{"compound": "a-InGaZnO (In:Ga:Zn = 1:4:1)", "system": "Ga atom (with a share of the trapped electrons; neighbours O at 1.88, 1.89 and 1.97 Å; nearest metal Zn at 2.33 Å; 3.94 Å from the defect) at interstitial H (charge -1; as a hydroxyl; nearest metals Zn at 2.4 Å, Ga at 2.5 Å, Zn at 2.6 Å, Ga at 2.6 Å and In at 3.1 Å)", "method": "HSE06 on r2SCAN geometries", "remark": "such values missed their lab check; a learned potential made the glass; metals trap two of the electrons, and in HSE06 such forms are almost never as stable as charge +1; includes a lasting rearrangement of the glass", "nuclear quadrupole coupling constant C_Q of ⁷¹Ga [MHz]": -30.7, "electric field gradient asymmetry parameter": 0.38}
{"compound": "Ga₂O₃ in the amorphous state", "system": "Ga atom (bonded to 5 O; 3.90 Å from the defect) at an O vacancy holding one H (charge -1; as H on metal; the missing O was bonded to 3 Ga; nearest metals Ga at 1.6 Å, Ga at 1.9 Å, Ga at 2.1 Å, Ga at 3.2 Å and Ga at 3.4 Å)", "method": "LAK on r2SCAN geometries", "remark": "such values missed their lab check; a learned potential made the glass; metals trap two of the electrons", "nuclear quadrupole coupling constant C_Q of ⁷¹Ga [MHz]": 14.0}
{"compound": "amorphous oxide of Ga and Zn in the atomic ratio 5:1", "system": "Ga atom (bonded to 4 O; 3.72 Å from the defect) at an O vacancy (charge 0; the missing O was bonded to 3 Ga; nearest metals Ga at 1.5 Å, Ga at 1.6 Å, Ga at 2.3 Å, Ga at 3.4 Å and Ga at 3.4 Å)", "method": "r2SCAN", "remark": "such values missed their lab check; a learned potential made the glass", "nuclear quadrupole coupling constant C_Q of ⁷¹Ga [MHz]": 8.2, "electric field gradient asymmetry parameter": 0.81}
{"compound": "amorphous In-Ga-Zn oxide (In:Ga:Zn = 5:1:6)", "system": "Ga atom (bonded to 5 O; 3.66 Å from the defect) at an O vacancy with one H 2.7 Å away (charge -1; as H on metal; the missing O was bonded to 1 In and 3 Zn; the metals nearest to the vacant site are Zn at 1.6 Å, Zn at 1.8 Å, In at 2.0 Å, Zn at 2.2 Å and Zn at 3.1 Å)", "method": "r2SCAN", "remark": "such values missed their lab check; a learned potential made the glass; it may ionize in a larger cell; metals trap two of the electrons, and in HSE06 such forms are almost never as stable as charge +1", "nuclear quadrupole coupling constant C_Q of ⁷¹Ga [MHz]": -21.9, "electric field gradient asymmetry parameter": 0.59}
{"compound": "amorphous oxide of In and Ga in the atomic ratio 1:2", "system": "Ga atom (bonded to 4 O; 2.87 Å from the defect) at an O vacancy (charge +2; the missing O was bonded to 2 Ga; nearest metals Ga at 2.2 Å, Ga at 2.7 Å, Ga at 2.9 Å, In at 3.4 Å and In at 3.5 Å)", "method": "LAK on r2SCAN geometries", "remark": "such values missed their lab check; a learned potential made the glass; the sign means little, as η is near 1", "nuclear quadrupole coupling constant C_Q of ⁷¹Ga [MHz]": 34.7}
{"compound": "a-InGaZnO (In:Ga:Zn = 1:3:2)", "system": "Ga atom (bonded to 4 O at 1.83 to 1.89 Å), melt-quench model no. 6, without defects", "method": "r2SCAN", "remark": "such values missed their lab check; a learned potential made the glass; the sign means little, as η is near 1", "nuclear quadrupole coupling constant C_Q of ⁷¹Ga [MHz]": -13.7, "electric field gradient asymmetry parameter": 0.98}
{"compound": "amorphous oxide of In and Ga in the atomic ratio 1:5", "system": "Ga atom (bonded to 5 O; 3.59 Å from the defect) at an O vacancy (charge 0; the missing O was bonded to 3 Ga; nearest metals Ga at 1.4 Å, Ga at 1.7 Å, Ga at 2.1 Å, Ga at 3.1 Å and Ga at 3.6 Å)", "method": "LAK on r2SCAN geometries", "remark": "such values missed their lab check; a learned potential made the glass", "nuclear quadrupole coupling constant C_Q of ⁷¹Ga [MHz]": 22.6}
{"compound": "a-InGaZnO (In:Ga:Zn = 3:2:1)", "system": "Ga atom (bonded to 4 O; to 5 O without the defect; 2.30 Å from the defect) at an O vacancy (charge +2; the missing O was bonded to 1 In and 2 Ga; nearest metals In at 2.3 Å, Ga at 2.3 Å, Ga at 2.4 Å, In at 2.9 Å and In at 3.4 Å)", "method": "r2SCAN", "remark": "such values missed their lab check; a learned potential made the glass; includes a lasting rearrangement of the glass", "nuclear quadrupole coupling constant C_Q of ⁷¹Ga [MHz]": 29.5, "electric field gradient asymmetry parameter": 0.21}
{"compound": "a-InGaZnO (In:Ga:Zn = 1:2:1)", "system": "Ga atom (bonded to 4 O; 3.16 Å from the defect) at an O vacancy holding two H (charge +2; as one H on metal and a hydroxyl; the missing O was bonded to 2 Ga and 1 Zn; nearest metals Ga at 1.6 Å, Zn at 2.7 Å, Ga at 2.8 Å, Ga at 2.8 Å and Ga at 3.1 Å)", "method": "LAK on r2SCAN geometries", "remark": "such values missed their lab check; a learned potential made the glass", "nuclear quadrupole coupling constant C_Q of ⁷¹Ga [MHz]": 22.6}
{"compound": "amorphous Ga-Zn oxide (Ga:Zn = 2:1)", "system": "Ga atom (bonded to 4 O; 3.52 Å from the defect) at interstitial H (charge -1; as a hydroxyl; nearest metals Ga at 2.3 Å, Zn at 2.4 Å, Ga at 2.5 Å, Ga at 2.5 Å and Zn at 2.7 Å)", "method": "r2SCAN", "remark": "such values missed their lab check; a learned potential made the glass; metals trap two of the electrons; includes a lasting rearrangement of the glass", "nuclear quadrupole coupling constant C_Q of ⁷¹Ga [MHz]": 12.8, "electric field gradient asymmetry parameter": 0.61}
{"compound": "a-InGaZnO (In:Ga:Zn = 2:3:1)", "system": "Ga atom (bonded to 4 O; to 5 O without the defect; 3.93 Å from the defect) at an O vacancy holding one H (charge -1; as H on metal; the missing O was bonded to 2 In, 1 Ga and 1 Zn; nearest metals In at 1.7 Å, Zn at 2.2 Å, Ga at 2.3 Å, In at 3.1 Å and Ga at 3.4 Å)", "method": "LAK on r2SCAN geometries", "remark": "such values missed their lab check; a learned potential made the glass; it may ionize in a larger cell; metals trap two of the electrons, and in HSE06 such forms are almost never as stable as charge +1; the sign means little, as η is near 1", "nuclear quadrupole coupling constant C_Q of ⁷¹Ga [MHz]": 11.7}
{"compound": "amorphous In-Ga-Zn oxide (In:Ga:Zn = 1:1:4)", "system": "Ga atom (bonded to 4 O; 3.23 Å from the defect) at interstitial H (charge -1; as a hydroxyl; nearest metals Zn at 2.5 Å, Zn at 2.5 Å, Zn at 2.5 Å, Zn at 2.8 Å and Ga at 3.2 Å)", "method": "HSE06 on r2SCAN geometries", "remark": "such values missed their lab check; a learned potential made the glass; it may ionize in a larger cell; metals trap two of the electrons, and in HSE06 such forms are almost never as stable as charge +1", "nuclear quadrupole coupling constant C_Q of ⁷¹Ga [MHz]": 7.1}
{"compound": "a-InGaZnO (In:Ga:Zn = 2:1:3)", "system": "Ga atom (bonded to 4 O; 3.07 Å from the defect) at interstitial H (charge -1; as a hydroxyl; nearest metals Zn at 2.4 Å, Ga at 2.4 Å, Zn at 2.4 Å, Zn at 2.7 Å and Ga at 3.1 Å)", "method": "HSE06 on r2SCAN geometries", "remark": "such values missed their lab check; a learned potential made the glass; it may ionize in a larger cell; metals trap two of the electrons, and in HSE06 such forms are almost never as stable as charge +1", "nuclear quadrupole coupling constant C_Q of ⁷¹Ga [MHz]": 12.7}
{"compound": "amorphous Ga-Zn oxide (Ga:Zn = 1:1)", "system": "Ga atom (bonded to 4 O at 1.80 to 1.89 Å), defect-free, quenched sample 5", "method": "r2SCAN", "remark": "such values missed their lab check; a learned potential made the glass", "nuclear quadrupole coupling constant C_Q of ⁷¹Ga [MHz]": -18.7, "electric field gradient asymmetry parameter": 0.70}
{"compound": "amorphous In-Ga oxide (In:Ga = 1:1)", "system": "Ga atom (bonded to 5 O at 1.85 to 2.20 Å), defect-free, quenched sample 6", "method": "r2SCAN", "remark": "such values missed their lab check; a learned potential made the glass", "nuclear quadrupole coupling constant C_Q of ⁷¹Ga [MHz]": 22.0, "electric field gradient asymmetry parameter": 0.34}
{"compound": "amorphous oxide of Ga and Zn in the atomic ratio 1:2", "system": "Ga atom (with a share of the trapped electrons; neighbours O at 1.90, 1.93, 2.16 and 2.19 Å; nearest metal Zn at 2.78 Å; 1.78 Å from the defect) at an O vacancy with one H 2.4 Å away (charge -1; as H on metal; the missing O was bonded to 1 Ga and 3 Zn; the metals nearest to the vacant site are Zn at 1.6 Å, Ga at 1.8 Å, Zn at 2.0 Å, Zn at 2.5 Å and Zn at 3.5 Å)", "method": "r2SCAN", "remark": "such values missed their lab check; a learned potential made the glass; metals trap two of the electrons, and in HSE06 such forms are almost never as stable as charge +1", "nuclear quadrupole coupling constant C_Q of ⁷¹Ga [MHz]": 16.5, "electric field gradient asymmetry parameter": 0.70}
{"compound": "a-InGaZnO (In:Ga:Zn = 2:1:1)", "system": "Ga atom (bonded to 5 O; 3.46 Å from the defect) at interstitial H (charge +1; as a hydroxyl; nearest metals Ga at 2.4 Å, Ga at 2.6 Å, Ga at 2.8 Å, In at 3.1 Å and Zn at 3.1 Å)", "method": "r2SCAN", "remark": "such values missed their lab check; a learned potential made the glass", "nuclear quadrupole coupling constant C_Q of ⁷¹Ga [MHz]": 20.7, "electric field gradient asymmetry parameter": 0.62}
{"compound": "amorphous oxide of In and Ga in the atomic ratio 2:1", "system": "Ga atom (bonded to 6 O; 3.50 Å from the defect) at an O vacancy holding one H (charge +1; as H on metal; the missing O was bonded to 2 In and 2 Ga; nearest metals Ga at 1.8 Å, Ga at 2.6 Å, In at 2.7 Å, Ga at 3.5 Å and Ga at 3.5 Å)", "method": "HSE06 on r2SCAN geometries", "remark": "such values missed their lab check; a learned potential made the glass; includes a lasting rearrangement of the glass", "nuclear quadrupole coupling constant C_Q of ⁷¹Ga [MHz]": -8.8}
{"compound": "amorphous oxide of Ga and Zn in the atomic ratio 1:5", "system": "Ga atom (bonded to 4 O; 3.03 Å from the defect) at interstitial H (charge -1; as a hydroxyl; nearest metals Zn at 2.5 Å, Zn at 2.5 Å, Zn at 2.6 Å, Zn at 2.6 Å and Zn at 2.9 Å)", "method": "HSE06 on r2SCAN geometries", "remark": "such values missed their lab check; a learned potential made the glass; it may ionize in a larger cell; metals trap two of the electrons, and in HSE06 such forms are almost never as stable as charge +1; includes a lasting rearrangement of the glass", "nuclear quadrupole coupling constant C_Q of ⁷¹Ga [MHz]": -16.8}
{"compound": "a-InGaZnO (In:Ga:Zn = 3:1:1)", "system": "Ga atom (bonded to 4 O; 3.98 Å from the defect) at an O vacancy (charge +2; the missing O was bonded to 4 In; nearest metals In at 2.2 Å, In at 2.6 Å, In at 2.7 Å, In at 3.1 Å and In at 3.6 Å)", "method": "r2SCAN", "remark": "such values missed their lab check; a learned potential made the glass", "nuclear quadrupole coupling constant C_Q of ⁷¹Ga [MHz]": -23.2, "electric field gradient asymmetry parameter": 0.84}
{"compound": "a-InGaZnO (In:Ga:Zn = 2:1:2)", "system": "Ga atom (bonded to 4 O at 1.82 to 1.86 Å), melt-quench model no. 7, without defects", "method": "r2SCAN", "remark": "such values missed their lab check; a learned potential made the glass", "nuclear quadrupole coupling constant C_Q of ⁷¹Ga [MHz]": -9.8, "electric field gradient asymmetry parameter": 0.58}
{"compound": "low-density amorphous InGaZnO₄ (4.75 g/cm³)", "system": "Ga atom (bonded to 4 O; 3.62 Å from the defect) at an O vacancy (charge +2; the missing O was bonded to 3 In and 1 Ga; nearest metals In at 2.0 Å, In at 2.2 Å, Ga at 2.4 Å, In at 2.8 Å and Zn at 3.6 Å)", "method": "HSE06 on r2SCAN geometries", "remark": "such values missed their lab check; a learned potential made the glass; includes a lasting rearrangement of the glass", "nuclear quadrupole coupling constant C_Q of ⁷¹Ga [MHz]": -22.8}